At the HSE06 on r2SCAN+rVV10 geometries level, a 5-layer stack of BN in Ab Ba Ac Cb Bc stacking (sites lettered from the bottom, anions in capitals) (remark: not checked against measurements) shows a valence band maximum relative to the vacuum above (at 0.95 of the way from Γ to K) of -6.389 eV, a share of the valence band maximum on layer 1 from the bottom of 61 %, a share of the valence band maximum on layer 2 from the bottom of 38 %, a share of the valence band maximum on layer 3 from the bottom of 1 %, a share of the valence band maximum on layer 4 from the bottom of 0.00 % and a share of the valence band maximum on layer 5 from the bottom of 0.00 %.
At the r2SCAN meta-GGA level, a single-layer NbOI2 sheet with the NbOI2-type lattice (biaxial strain: +2%, starting geometry for relaxation: polar) (remark: not checked against measurements) shows a valence band maximum relative to the vacuum above of -5.503 eV and a conduction band minimum relative to the vacuum above of -4.208 eV.
According to DFT-LDA, the AbC/AcB structure of antiparallel (AP) bilayer SnS2 (strain: +4% biaxial, stacking order: bottom → top, anions: uppercase) (remark: not checked against measurements) has a valence band maximum relative to the vacuum above of -6.732 eV and a conduction band minimum relative to the vacuum above of -5.654 eV.
According to HSE06 on r2SCAN+rVV10 geometries, a rhombohedral-stacked WSe2 bilayer in the AbA BcB configuration (registry given bottom first, anions in caps) (remark: not checked against measurements) has a valence band maximum relative to the vacuum above (at Γ) of -5.433 eV, a share of the valence band maximum on layer 1 from the bottom of 47 %, a share of the valence band maximum on layer 2 from the bottom of 53 %, a conduction band minimum relative to the vacuum above (at K) of -3.505 eV, a share of the conduction band minimum on layer 1 from the bottom of 100 % and a share of the conduction band minimum on layer 2 from the bottom of 0.00 %.
According to rev-vdW-DF2 with spin-orbit coupling, a bilayer of WSSe (S-W-Se from the bottom) on MoSSe (Se-Mo-S from the bottom) in AbA CaC stacking (sites lettered from the bottom, anions in capitals, strained to a common lattice) (remark: not checked against measurements) has a valence band maximum relative to the vacuum above (at Γ) of -4.735 eV, a share of the valence band maximum on layer 1 from the bottom of 48 %, a share of the valence band maximum on layer 2 from the bottom of 52 %, a conduction band minimum relative to the vacuum above (at 0.55 of the way from Γ to K) of -3.807 eV, a share of the conduction band minimum on layer 1 from the bottom of 62 % and a share of the conduction band minimum on layer 2 from the bottom of 38 %.
At the rev-vdW-DF2 with spin-orbit coupling level, a vertical stack of monolayer GaS (top) and polar monolayer CuInP2S6 (bottom) (GaS on the polar layer's Cu-free face, √3×√3 on 1×1 cells twisted by 30°, polar layer strained to fit with its dipole pointing away from the interface) (remark: not checked against measurements) shows a valence band maximum relative to the vacuum above (at 0.53 of the way from Γ to M in the supercell's folded zone) of -6.350 eV, a share of the valence band maximum on layer 1 from the bottom of 11 %, a share of the valence band maximum on layer 2 from the bottom of 89 %, a conduction band minimum relative to the vacuum above (at Γ in the supercell's folded zone) of -5.108 eV, a share of the conduction band minimum on layer 1 from the bottom of 97 % and a share of the conduction band minimum on layer 2 from the bottom of 3 %.
According to rev-vdW-DF2, an 8-layer stack of H-MoTe2 in AbA BcB CaC AbA BcB CaC AbA BcB stacking (registry given bottom first, anions in caps) (remark: not checked against measurements) has a valence band maximum relative to the vacuum above of -5.066 eV and a conduction band minimum relative to the vacuum above of -4.483 eV.
At the rev-vdW-DF2 with spin-orbit coupling level, single-layer SnS2 stacked on single-layer GaS in the parallel AbbA BcA arrangement (stacking sequence read from the bottom up, capital letters denote anions, lattice-matched by strain) (remark: not checked against measurements) shows a valence band maximum relative to the vacuum above (at 0.24 of the way from Γ to K) of -6.349 eV, a share of the valence band maximum on layer 1 from the bottom of 90 %, a share of the valence band maximum on layer 2 from the bottom of 10 %, a conduction band minimum relative to the vacuum above (at M) of -5.397 eV, a share of the conduction band minimum on layer 1 from the bottom of 3 % and a share of the conduction band minimum on layer 2 from the bottom of 97 %.
According to HSE06 on r2SCAN+rVV10 geometries, a 3-layer stack of GaSe in AbbA CaaC AccA stacking (registry given bottom first, anions in caps) (remark: not checked against measurements) has a valence band maximum relative to the vacuum above (at 0.12 of the way from Γ to M) of -5.813 eV, a share of the valence band maximum on layer 1 from the bottom of 26 %, a share of the valence band maximum on layer 2 from the bottom of 50 %, a share of the valence band maximum on layer 3 from the bottom of 23 %, a conduction band minimum relative to the vacuum above (at Γ) of -3.565 eV and a share of the conduction band minimum on layer 1 from the bottom of 29 %.
According to optB86b-vdW, a Janus WSSe monolayer (S-W-Se, Se facing up) on a single WSe2 layer in AbA CbC registry (stacking sequence read from the bottom up, capital letters denote anions, lattice-matched by strain) (remark: not checked against measurements) has a valence band maximum relative to the vacuum above of -4.597 eV and a conduction band minimum relative to the vacuum above of -3.629 eV.
According to rev-vdW-DF2, a 5-layer stack of MoS2 in AbA BaB CbC BcB CbC stacking (sites lettered from the bottom, anions in capitals) (remark: not checked against measurements) has a valence band maximum relative to the vacuum above of -5.513 eV and a conduction band minimum relative to the vacuum above of -4.588 eV.
According to optB86b-vdW, a stack of α-In2Se3-type In2S3 (fourfold side up), α-In2Se3-type In2S3 (fourfold side down) and α-In2Se3-type In2S3 (fourfold side down) (bottom to top) in AcBbA BaAcB AbBcA stacking (registry given bottom first, anions in caps) (remark: not checked against measurements; rough, as the gap is nearly or fully closed) has a valence band maximum relative to the vacuum above of -7.158 eV and a conduction band minimum relative to the vacuum above of -7.199 eV.
According to rev-vdW-DF2, a vertical stack of monolayer WS2 (top) and polar monolayer CuInP2S6 (bottom) (1×1 polar layer strained to the 2×2 WS2 lattice, with its polarization and copper side toward the overlayer) (remark: not checked against measurements) has a valence band maximum relative to the vacuum above of -5.942 eV and a conduction band minimum relative to the vacuum above of -4.841 eV.
At the rev-vdW-DF2 with spin-orbit coupling level, a rhombohedral-stacked WS2 bilayer in the AbA BcB configuration (strain: +2% biaxial, stacking order: bottom → top, anions: uppercase) (remark: not checked against measurements) shows a valence band maximum relative to the vacuum above (at Γ) of -5.459 eV, a share of the valence band maximum on layer 1 from the bottom of 46 %, a share of the valence band maximum on layer 2 from the bottom of 55 %, a conduction band minimum relative to the vacuum above (at K) of -4.519 eV, a share of the conduction band minimum on layer 1 from the bottom of 100 % and a share of the conduction band minimum on layer 2 from the bottom of 0.00 %.
According to r2SCAN+rVV10, untwisted (0°) bilayer SnSe2 in the AbC BcA registry (registry given bottom first, anions in caps) (remark: not checked against measurements) has a valence band maximum relative to the vacuum above (at 0.29 of the way from Γ to M) of -6.305 eV, a share of the valence band maximum on layer 1 from the bottom of 50 %, a share of the valence band maximum on layer 2 from the bottom of 50 %, a conduction band minimum relative to the vacuum above (at M) of -5.461 eV, a share of the conduction band minimum on layer 1 from the bottom of 50 % and a share of the conduction band minimum on layer 2 from the bottom of 50 %.
At the HSE06 on r2SCAN+rVV10 geometries level, a 0°-aligned CdBr2-on-InSe heterobilayer in the AbbA CaB registry (stacking sequence read from the bottom up, capital letters denote anions, lattice-matched by strain) (remark: not checked against measurements) shows a valence band maximum relative to the vacuum above (at 0.26 of the way from Γ to K) of -6.415 eV, a share of the valence band maximum on layer 1 from the bottom of 96 %, a share of the valence band maximum on layer 2 from the bottom of 4 %, a conduction band minimum relative to the vacuum above (at Γ) of -4.044 eV, a share of the conduction band minimum on layer 1 from the bottom of 83 % and a share of the conduction band minimum on layer 2 from the bottom of 17 %.